At the rev-vdW-DF2 level, Ti(N(CH3)2)2(HCl)N adsorbed on N/Ti-terminated TiN(100) (remark: some starts fell apart, so it may be short-lived) shows an intra-adsorbate Ti–Cl bond length of 2.84 Å and an intra-adsorbate Cl–H bond length of 1.30 Å.
According to rev-vdW-DF2, TiCl4(ads) on C54-TiSi2(111) (Si-term., 10.3 Cl/nm² preadsorbed) (A = 1.36 nm²) (remark: the surface itself rearranges; the layer rearranges into a lower form than its reference; it may split as it lands; may include a further rebuilding of the surface) has an intra-adsorbate Ti–Cl bond length of 2.18 Å.